At the r2SCAN level, Cd substituting for Ga (6-fold site) in Ga2GeO5 [Pnnm] (1 in 8) shows a substitution energy of 4.02 eV.
At the HSE06 level, a $\mathrm{Zn_{Ga}}$ center in tetragonal silver gallium diselenide [P$\bar{4}$m2] (1 out of 8) (remark: doubtful: it includes the strain energy of another functional's geometry) shows a substitution energy of 0.77 eV.
At the HSE06 level, P substituting for N in VTi3C3N [R3m] (1 in 4) shows a substitution energy of 3.64 eV.
According to LDA, a $\mathrm{Sb_{Sn}}$ center in cubic ordered V$_3$Sn$_{0.5}$Ge$_{0.5}$ [Pm$\bar{3}$] (1 out of 4) (remark: doubtful: it includes the strain energy of another functional's geometry) has a substitution energy of -0.64 eV.
According to r2SCAN, P substituting for S in Cd3SSe2 [Cc] (1 in 6) has a substitution energy of 2.54 eV.
According to HSE06, rubidium on the potassium site in K2Te3 (dipotassium tritelluride) [Pnma, No. 62] (1 in 24) has a substitution energy of 0.00 eV.
According to HSE06, O substituting for S (site 1 of 2) in MgCu2SiS3Se [Cm] (1 in 15) has a substitution energy of -1.82 eV.
According to r2SCAN, a $\mathrm{Zn_{Ge}}$ center in trigonal Zr$_3$PdAl$_3$Ge$_2$ [P31m] (1 out of 6) has a substitution energy of 0.37 eV.